With r²SCAN + spin-orbit coupling, we obtain for Br₆MnRbTl (P3̄1c) a Br orbital moment for magnetization along the c axis of 0.011 Bohr magnetons and a Br orbital magnetic moment (spin quantization axis along [1 1̄ 0]) of 0.015 Bohr magnetons.

Calculations on HfTe₄Ti₂ (C2/m) with r²SCAN + spin-orbit coupling yield a μ_orb of Hf (spins ∥ [−0.09 0 1]) of -0.024 Bohr magnetons, a μ_orb of Ti (spins ∥ [−0.09 0 1]) of -0.010 Bohr magnetons and a μ_orb of Hf (spins ∥ b) of -0.028 Bohr magnetons.

With r²SCAN + spin-orbit coupling, we obtain for Nb2Ni3Si (P63/mmc) an orbital moment of Nb for a-axis magnetisation of -0.005 Bohr magnetons.

With r²SCAN + spin-orbit coupling, we obtain for CuMnSnSe4 (Imma) a Mn orbital moment for magnetization along the c axis of 0.022 Bohr magnetons and an orbital moment of Mn for a-axis magnetisation of 0.015 Bohr magnetons.

With r²SCAN + spin-orbit coupling, we obtain for C₂Cr₃Ga₂Ta (P3m1) a Ta orbital moment for magnetization along the c axis of -0.006 Bohr magnetons and an orbital moment of Ta for a-axis magnetisation of -0.026 Bohr magnetons.

With r²SCAN + spin-orbit coupling, we obtain for ZrFeAs (Pnma) a μ_orb of Zr (spins ∥ b) of -0.006 Bohr magnetons, an orbital moment of Zr for a-axis magnetisation of -0.008 Bohr magnetons and an orbital moment of Fe for a-axis magnetisation of 0.075 Bohr magnetons.

With r²SCAN + spin-orbit coupling, we obtain for CoF₆Na (R3̄m) a Co orbital moment for magnetization along the c axis of 0.013 Bohr magnetons.

With r²SCAN + spin-orbit coupling, we obtain for CaFeBN (P4/nmm) a Fe orbital moment for magnetization along the c axis of 0.044 Bohr magnetons and an orbital moment of Fe for a-axis magnetisation of 0.079 Bohr magnetons.

Calculations on AlMn₂Zn₆ (Fmmm) with r²SCAN + spin-orbit coupling yield a μ_orb of Mn (spins ∥ b) of 0.009 Bohr magnetons and an orbital moment of Mn for a-axis magnetisation of 0.010 Bohr magnetons.

With r²SCAN + spin-orbit coupling, we obtain for La2TiCo16 (R3m) an orbital moment of Ti for a-axis magnetisation of -0.026 Bohr magnetons.

Calculations on Cr₂NRu (R3m) with r²SCAN + spin-orbit coupling yield a μ_orb of Ru (spins ∥ b) of 0.007 Bohr magnetons.

With r²SCAN + spin-orbit coupling, we obtain for HfV2Se6 (C2/m) a μ_orb of Hf (spins ∥ [0.40 0 1]) of -0.007 Bohr magnetons and a μ_orb of V (spins ∥ [0.40 0 1]) of -0.021 Bohr magnetons.

With r²SCAN + spin-orbit coupling, we obtain for CoNi₂ (C2/m) a μ_orb of Co (spins ∥ [0.35 0 1]) of 0.079 Bohr magnetons.

With r²SCAN + spin-orbit coupling, we obtain for CsFeO₈Se₂ (P3̄m1) an orbital moment of Fe for a-axis magnetisation of 0.014 Bohr magnetons and a μ_orb of Fe (spins ∥ [0.50 1 0.41]) of 0.014 Bohr magnetons.

Calculations on Mn₂Pt₉Sb (P4/mmm) with r²SCAN + spin-orbit coupling yield a Mn orbital moment for magnetization along the c axis of 0.023 Bohr magnetons and an orbital moment of Mn for a-axis magnetisation of 0.022 Bohr magnetons.

Calculations on Mn₂TiV (P4/mmm) with r²SCAN + spin-orbit coupling yield a Ti orbital moment for magnetization along the c axis of -0.014 Bohr magnetons, a Mn orbital moment for magnetization along the c axis of 0.012 Bohr magnetons and an orbital moment of Mn for a-axis magnetisation of 0.012 Bohr magnetons.